We ran r²SCAN on TiCu2Ga in P4/mmm and found that its mean atomic volume is 14 A^3/atom.

When Ag₂SbSn in Fm3̄m is calculated with r²SCAN, the ΔEf is 0.2 eV per atom.

We ran GGA-PBEsol on PtZn in P4/nmm and found that its average DOS within approximately ±0.2 eV of the Fermi level is 0.395 states/eV per atom, its Fermi velocity averaged over the Fermi surface is 6.699 10⁵ m/s, its direction-averaged Drude plasma frequency is 6.299 eV, its ab-plane unscreened plasma frequency is 6.938 eV, its unscreened plasma frequency along c is 4.769 eV and its orientation-averaged ρλ product is 9.563 10⁻¹⁶ Ω m².

We ran r²SCAN+rVV10 on AsS₃Sc₄ in I4/mmm and found that its average DOS within approximately ±0.4 eV of the Fermi level is 0.461 states/eV per atom.

We ran r²SCAN on CaMg3Te4 in Pm-3m and found that its directionally averaged hole effective mass (harmonic mean) is 0.312 m_0, its max. Γ phonon freq. (computed cell) is 223.0 cm⁻¹ and its mixing energy relative to CaTe and MgTe in the Fm3̄m structure is 45.44 meV per atom.

We ran rev-vdW-DF2 on ScYZr in P3m1 and found that its average DOS within approximately ±0.2 eV of the Fermi level is 1.404 states/eV per atom and its Fermi velocity averaged over the Fermi surface is 2.334 10⁵ m/s.

We ran r²SCAN on Br₃Cl₃GeRbSc in P1 and found that its max. Γ phonon freq. (computed cell) is 299.9 cm⁻¹ and its mixing energy relative to RbScGeCl₆ and RbScGeBr₆ in the P312 structure is -1.952 meV per atom.

We ran DD-r²SCANH on Ag₃Cl₄Cu in I4̄2m ((100)-plane biaxial strain: +3.6%) and found that its calculated E_gap is 3.1 eV.